Computed values

formula, case, functional, result
gaseous AlMe(SMe)⁻, "singlet, anion of: (methanethiolato)(methyl)aluminium", ωB97X-D3(BJ), Al(center)–C(ligand) distance 2.043 Å; aluminum–sulfur distance 2.306 Å; θ(C–Al–S) 94 °
intermediate of the gas-phase ligand exchange MoH2Cp2 + AlH3 → MoH3Cp + AlH2Cp, "in the singlet state, with the new bonds and those yet to be cleaved", ωB97X-D3(BJ), Al-C internuclear distance for the bond formed in going from reactants to products 1.96 Å; aluminum-carbon bond order from Mayer analysis for the bond that the reaction forms 0.98
gas-phase insertion pathway from Al(CH3)2Cl + SiF2 to Al(SiF2CH3)(CH3)Cl, -, ωB97X-D3(BJ), distance between the Al and C atoms of the reacting bond in the first reactant 1.94 Å; Al–C Mayer bond order in the first reactant (reacting bond) 1.10; Al partial charge in the first reactant (Hirshfeld scheme) 0.58 e
transition state for Al(CH3)3 + Si(OH)(OSiH3)3 → Al(OSi(OSiH3)3)(CH3)2 + CH4 in the gas phase, singlet path; second reactant: a molecular model of a lone silanol; surface modeled: silica, ωB97X-D3(BJ), breaking Al–C bond length 2.10 Å; Mayer bond order of the breaking Al–C bond 0.74; breaking H–O bond length 1.14 Å; Mayer bond order of the breaking H–O bond 0.50; interatomic distance R(Al-O) of the incipient bond 1.92 Å; MBO of the forming Al–O bond 0.54